Formula  Case  Method  Remark  Result
interstitial O in a bcc W Σ27 (1 4̄ 1)/(1̄1 4̄ 5) asymmetric GB with 35.4° misorientation  site at rank 80 of 88 in descending stability according to a machine-learned interatomic potential, solute atoms per area 0.78 nm⁻²  PBEsol + Landauer transport  the same calculation in r2SCAN missed its lab check on pure metals' clean boundaries; it moved off that site as it relaxed  ΔγGB (specific resistance change from the clean GB) 0.185 fΩ m²; area-specific resistance 1.55 fΩ m²; average probability that an electron coming from the (1 4̄ 1) grain is reflected 59.7 %; average probability that an electron coming from the (1̄1 4̄ 5) grain is reflected 58.9 %; G/A (Landauer) 0.3824 ×10¹⁵ S/m²
fcc Rh Σ3(112)[11̄0] symmetric tilt GB with Ru solute  substituted for Rh, areal solute concentration 2.83 atoms/nm²  LAK + Landauer transport  the same calculation in r2SCAN missed its lab check on pure metals' clean boundaries; the solute hardly binds there; the solute's site lies off the boundary plane; may not be converged  ΔγGB (specific resistance change from the clean GB) 0.033 fΩ m²; area-specific resistance 0.380 fΩ m²; mean electron reflectance 47.0 %; G/A (Landauer) 1.235 ×10¹⁵ S/m²
N at the Σ19 (331)[11̄0] symmetric tilt grain boundary in fcc Cu  interstitial segregant, 0.9 atoms/nm² of boundary  LAK + Landauer transport  the same calculation in r2SCAN missed its lab check on pure metals' clean boundaries; may not be converged  ΔγGB (specific resistance change from the clean GB) 0.108 fΩ m²; area-specific resistance 0.372 fΩ m²; mean electron reflectance 30.0 %; G/A (Landauer) 0.8070 ×10¹⁵ S/m²